DFT results

Q: What does r2SCAN molecular dynamics give for the recoil ejection of F from the surface of fluorinated α-phase Al2O3(0001), 5.1 terminal and 5.1 bridging fluorine atoms per square nanometre (14.99 eV primary knock-on atom F, 2.33 Å deeper than the outermost atom, 3 F–Al bonds to the slab, directed along the normal toward vacuum, 1.37 nm² cell, 0 K, one simulation)?
A: The atomic-sphere-projected spin magnetic moment of the fluorine at 4.41 fs into the trajectory is 0.00 μB, the atomic-sphere-projected spin magnetic moment of the fluorine at 9.07 fs into the trajectory is 0.00 μB, the atomic-sphere-projected spin magnetic moment of the fluorine at 13.39 fs into the trajectory is 0.00 μB, the atomic-sphere-projected spin magnetic moment of the fluorine at 19.45 fs into the trajectory is 0.00 μB, the atomic-sphere-projected spin magnetic moment of the fluorine at 26.44 fs into the trajectory is 0.00 μB and the atomic-sphere-projected spin magnetic moment of the fluorine at 35.99 fs into the trajectory is 0.36 μB.